Computed values

Task: estimate the SevenNet-l3i5 (machine-learned potential) result for Y6ScAlN8 (C2/m, #12).
Answer: lowest ω_opt(Γ) (< 0 if imaginary) -77.17 1/cm

Task: estimate the MACE-MPA-0 (machine-learned potential) result for SrLa2SnO6 (R32).
Answer: lowest ω_opt(Γ) (< 0 if imaginary) -117.9 1/cm